DFT results

r2SCAN+rVV10 predicts that C10H10O5Pb in P-1, triclinic has an electrons per atom (filled shells, Pb 6s) of 1.9, a band centre from the valence band top (filled shells, Pb 6s) of -5.24 eV, an electrons per atom (filled shells, Pb 6p) of 0.9, a band centre from the valence band top (filled shells, Pb 6p) of -3.71 eV, an electrons per atom (filled shells, H 1s) of 0.6 and a band centre from the valence band top (filled shells, H 1s) of -5.49 eV.
DFT (r2SCAN) predicts that δ′-SrSiO3 in P21/c has an electrons per atom (filled shells, Si 3p) of 0.9, a band centre from the valence band top (filled shells, Si 3p) of -4.00 eV, an electrons per atom (filled shells, O 2p) of 5.2 and a band centre from the valence band top (filled shells, O 2p) of -2.17 eV.
r2SCAN+U predicts that Ti6BaO12 in P-1, triclinic has an electrons per atom (filled shells, Ba 5p) of 5.9, a band centre from the valence band top (filled shells, Ba 5p) of -13.62 eV, an electrons per atom (filled shells, Ti 3d) of 1.9, a band centre from the valence band top (filled shells, Ti 3d) of -5.22 eV, an electrons per atom (filled shells, O 2p) of 5.0 and a band centre from the valence band top (filled shells, O 2p) of -4.96 eV.
DFT (r2SCAN) gives Ti4ZnSn in C2/m an electrons per atom (filled shells, Sn 5p) of 3.3 and a band centre from the Fermi level (filled shells, Sn 5p) of -3.07 eV.
r2SCAN+rVV10 predicts that YLa3Te6 in P2_1/c, monoclinic has an electrons per atom (filled shells, La 5d) of 1.8, an electrons per atom (filled shells, La 4f) of 0.2, a band centre from the valence band top (filled shells, La 4f) of -1.29 eV, an electrons per atom (filled shells, Y 4d) of 1.9, an electrons per atom (filled shells, Te 5s) of 1.7 and a band centre from the valence band top (filled shells, Te 5s) of -10.31 eV.
r2SCAN+rVV10 gives C18H32CdN6O6S2 in P-1 an electrons per atom (filled shells, N 2p) of 4.0, a band centre from the valence band top (filled shells, N 2p) of -4.58 eV, an electrons per atom (filled shells, H 1s) of 0.6, a band centre from the valence band top (filled shells, H 1s) of -5.61 eV, an electrons per atom (filled shells, Cd 4d) of 10 and a band centre from the valence band top (filled shells, Cd 4d) of -6.10 eV.
DFT (r2SCAN) gives GaCu2PdSr in Imm2, orthorhombic an electrons per atom (filled shells, Ga 4p) of 2.7 and a band centre from the Fermi level (filled shells, Ga 4p) of -2.60 eV.
r2SCAN+rVV10 predicts that UNa2Se4 in Cmmm, orthorhombic has an electrons per atom (filled shells, U 6d) of 2.9, an electrons per atom (filled shells, U 5f) of 2.8, a band centre from the valence band top (filled shells, U 5f) of -1.13 eV, an electrons per atom (filled shells, Se 4p) of 4.5 and a band centre from the valence band top (filled shells, Se 4p) of -1.67 eV.
DFT (r2SCAN) predicts that CoCrTi in Imma, orthorhombic has an electrons per atom (filled shells, Ti 3d) of 2.9, a band centre from the Fermi level (filled shells, Ti 3d) of -1.86 eV, an electrons per atom (filled shells, Cr 3d) of 5.2, a band centre from the Fermi level (filled shells, Cr 3d) of -2.25 eV, an electrons per atom (filled shells, Co 3d) of 7.8 and a band centre from the Fermi level (filled shells, Co 3d) of -2.34 eV.
DFT (r2SCAN) gives PtScSi in P-62m, hexagonal an electrons per atom (filled shells, Sc 3d) of 1.9, a band centre from the Fermi level (filled shells, Sc 3d) of -2.43 eV, an electrons per atom (filled shells, Pt 5d) of 8.9, a band centre from the Fermi level (filled shells, Pt 5d) of -4.32 eV, an electrons per atom (filled shells, Si 3p) of 3.1 and a band centre from the Fermi level (filled shells, Si 3p) of -3.71 eV.
r2SCAN+U predicts that Cs4NpF10 in I4/m has an electrons per atom (filled shells, F 2p) of 5.5 and a band centre from the valence band top (filled shells, F 2p) of -2.73 eV.
r2SCAN+U+rVV10 predicts that MnK2CsCl5 in I4/mcm, tetragonal has an electrons per atom (filled shells, Cl 3p) of 5.7 and a band centre from the valence band top (filled shells, Cl 3p) of -1.60 eV.
DFT (r2SCAN) predicts that LiTaO3 in Cmcm has an electrons per atom (filled shells, Ta 5d) of 2.3, a band centre from the valence band top (filled shells, Ta 5d) of -3.70 eV, an electrons per atom (filled shells, O 2p) of 5.0 and a band centre from the valence band top (filled shells, O 2p) of -2.24 eV.
r2SCAN+U gives CuNiCrO4 in Imma an electrons per atom (filled shells, O 2p) of 5.0 and a band centre from the Fermi level (filled shells, O 2p) of -3.86 eV.
DFT (r2SCAN) gives Zr4V3WFe4 in Amm2 an electrons per atom (filled shells, Fe 3d) of 6.7 and a band centre from the Fermi level (filled shells, Fe 3d) of -2.62 eV.
DFT (r2SCAN) predicts that PdLa2Si in Amm2, orthorhombic has an electrons per atom (filled shells, La 5d) of 2.0, a band centre from the Fermi level (filled shells, La 5d) of -1.99 eV, an electrons per atom (filled shells, La 4f) of 0.2, a band centre from the Fermi level (filled shells, La 4f) of -1.57 eV, an electrons per atom (filled shells, Pd 4d) of 9.2 and a band centre from the Fermi level (filled shells, Pd 4d) of -3.43 eV.
DFT (r2SCAN) gives Al2Ag4MgSr in R-3m, rhombohedral an electrons per atom (filled shells, Ag 4d) of 9.8, a band centre from the Fermi level (filled shells, Ag 4d) of -5.48 eV, an electrons per atom (filled shells, Al 3p) of 3.0 and a band centre from the Fermi level (filled shells, Al 3p) of -2.67 eV.
DFT (r2SCAN) predicts that CoRbC4O4 in C2/c, monoclinic has an electrons per atom (filled shells, O 2p) of 4.5 and a band centre from the valence band top (filled shells, O 2p) of -6.11 eV.
DFT (r2SCAN) gives Ir6Zr5Mg in Immm, orthorhombic an electrons per atom (filled shells, Zr 4d) of 3.0, a band centre from the Fermi level (filled shells, Zr 4d) of -3.38 eV, an electrons per atom (filled shells, Ir 5d) of 8.0 and a band centre from the Fermi level (filled shells, Ir 5d) of -3.36 eV.
r2SCAN+rVV10 predicts that C6H10F6N2Si in P2/c has an electrons per atom (filled shells, C 2p) of 2.8, a band centre from the valence band top (filled shells, C 2p) of -3.99 eV, an electrons per atom (filled shells, F 2p) of 5.7 and a band centre from the valence band top (filled shells, F 2p) of -3.39 eV.
DFT (r2SCAN) predicts that Al2GaIr2FeTi3 in Amm2, orthorhombic has an electrons per atom (filled shells, Ga 4s) of 1.2, a band centre from the Fermi level (filled shells, Ga 4s) of -7.03 eV, an electrons per atom (filled shells, Ga 4p) of 2.5, a band centre from the Fermi level (filled shells, Ga 4p) of -3.23 eV, an electrons per atom (filled shells, Al 3p) of 2.4 and a band centre from the Fermi level (filled shells, Al 3p) of -3.21 eV.
r2SCAN+rVV10 predicts that CaK3Cs3Br8 in R-3m, rhombohedral has an electrons per atom (filled shells, Cs 5p) of 6.0, a band centre from the valence band top (filled shells, Cs 5p) of -6.38 eV, an electrons per atom (filled shells, K 3p) of 6.0, a band centre from the valence band top (filled shells, K 3p) of -11.42 eV, an electrons per atom (filled shells, Br 4p) of 5.8 and a band centre from the valence band top (filled shells, Br 4p) of -0.52 eV.
DFT (r2SCAN) predicts that Ga3CoDy8 in P6_3mc, hexagonal has an electrons per atom (filled shells, Ga 4p) of 2.5 and a band centre from the valence band top (filled shells, Ga 4p) of -1.81 eV.
r2SCAN+rVV10 predicts that Ba4TeI4 in C2/m has an electrons per atom (filled shells, Ba 5p) of 6.0, a band centre from the Fermi level (filled shells, Ba 5p) of -15.21 eV, an electrons per atom (filled shells, Te 5s) of 1.8, a band centre from the Fermi level (filled shells, Te 5s) of -11.90 eV, an electrons per atom (filled shells, Te 5p) of 5.4 and a band centre from the Fermi level (filled shells, Te 5p) of -3.67 eV.